Computed values

Task: estimate the HSE06 hybrid DFT result for Rh substituting for Nb in palmierite-type Ba3Nb2O8 (R-3m) (1 in 4).
Answer: theoretical HOMO-LUMO gap 2.599 eV

Q: What does rVV10 give for Sn$_{3}$PtS$_{6}$Se$_{2}$ (P3m1, no. 156)?
A: The theoretical HOMO-LUMO gap is 0.092 eV.

Task: estimate the DFT-LDA result for a neutral Sb-on-In antisite (site 2 of 3) in In3AlAs2Sb2 (P1) (32-atom cell).
Answer: theoretical HOMO-LUMO gap 0.000 eV

Q: What does HSE12s give for neutral antisite indium on the phosphorus sublattice (next to 4 In) in In$_{5}$GaP$_{2}$As$_{4}$ (P3m1, no. 156) (supercell size: 36 atoms) (remark: doubtful: the moment doesn't fit the electron count, so bands are partly filled on this k-mesh)?
A: The theoretical HOMO-LUMO gap is 0.000 eV, the net magnetic moment of the simulation cell (spin only) is 1 μ_B and the maximum atom-resolved spin moment is 0.121 μ_B.

Task: estimate the r2SCAN+D3(BJ) result for a neutral vacancy on the hafnium sublattice (site 4 of 4) in Hf$_{4}$TiS$_{4}$Se$_{6}$ (P3m1, no. 156) (supercell size: 45 atoms).
Answer: theoretical HOMO-LUMO gap 0.000 eV

Task: estimate the DFT-LDA result for indium at the gallium position (site 5 of 7) in Ga$_{7}$P$_{3}$As$_{3}$Sb (R3m, no. 160) (1 of 21 replaced).
Answer: theoretical HOMO-LUMO gap 0.000 eV

Q: What does DFT (PBEsol) give for cadmium at the silver position (site 1 of 2) in Ag$_{2}$HgGeTe$_{4}$ (I-4, no. 82) (1 of 8 replaced)?
A: The theoretical HOMO-LUMO gap is 0.000 eV.

Task: estimate the TASK result for a neutral copper interstitial in lithium tetrahydroborate phase III (supercell size: 48 atoms).
Answer: theoretical HOMO-LUMO gap 1.495 eV

Q: What does GFN1-xTB (tight binding) give for H substituting for Ge in hexagonal-diamond Ge (P63/mmc) (1 in 48)?
A: The theoretical HOMO-LUMO gap is 0.000 eV.

Q: What does HSE06 hybrid DFT give for vanadium at the aluminum position (next to 1 N) in Al$_{6}$C$_{3}$N$_{2}$ (R-3m, no. 166) (1 of 24 replaced) (remark: doubtful: the moment doesn't fit the electron count, so bands are partly filled on this k-mesh)?
A: The theoretical HOMO-LUMO gap is 0.000 eV, the net magnetic moment of the simulation cell (spin only) is 2.5 μ_B and the maximum atom-resolved spin moment is 1.861 μ_B.

Q: What does HSE06 hybrid DFT give for a neutral vacancy on the indium sublattice (site 3 of 5) in In$_{2}$PAs (Pmm2, no. 25) (supercell size: 32 atoms) (remark: doubtful: the moment doesn't fit the electron count, so bands are partly filled on this k-mesh)?
A: The theoretical HOMO-LUMO gap is 0.000 eV, the net magnetic moment of the simulation cell (spin only) is 1.5 μ_B and the maximum atom-resolved spin moment is 0.332 μ_B.

Task: estimate the DFT (PBEsol) result for MnFe2Al (I4/mmm).
Answer: theoretical HOMO-LUMO gap 0.029 eV

Q: What does r2SCAN meta-GGA give for germanium at the nitrogen position (site 3 of 4) in In$_{3}$N$_{2}$P (P1, no. 1) (1 of 8 replaced)?
A: The theoretical HOMO-LUMO gap is 0.000 eV.

Q: What does HSE12s give for a neutral Mo interstitial in CaMo6Te6 (P-6) (26-atom cell)?
A: The theoretical HOMO-LUMO gap is 0.000 eV, the net magnetic moment of the simulation cell (spin only) is 2 μ_B and the maximum atom-resolved spin moment is 3.648 μ_B.

Q: What does rVV10 give for zirconium at the titanium position in TiSn$_{3}$S$_{2}$Se$_{6}$ (P3m1, no. 156) (1 of 4 replaced)?
A: The theoretical HOMO-LUMO gap is 0.076 eV.

Task: estimate the r2SCANh result for Pb substituting for Ga (site 2 of 2) in BaGa4O7 (Pmn21) (1 in 16).
Answer: theoretical HOMO-LUMO gap 1.570 eV, net magnetic moment of the simulation cell (spin only) 1 μ_B and maximum atom-resolved spin moment 0.314 μ_B